Simulation summary

PBEsol on HSE06 geometries gives interstitial W in alpha-Al2O3 (space group R-3c) (charge +1, spin 1/2, about Ci symmetry, nucleus: Al with 6 O at 1.83 to 1.98 Å, 3.68 Å from the atom with the most spin, mean of 2 alike) (remark: the sign means little, as η is near 1) a ²⁷Al quadrupolar coupling constant of -2.83 MHz.
DD-PBE0 on HSE06 geometries predicts that a nitrogen monovacancy paired with a carbon substitutional on nitrogen in AlN (charge +1, spin 1/2, about Cs symmetry, nucleus: Al with 3 N at 1.83 to 1.85 Å, with the most spin, mean of 2 alike) has a ²⁷Al quadrupolar coupling constant of 23.1 MHz and an integrated spin magnetization in the atom's Voronoi volume of 0.197 electrons.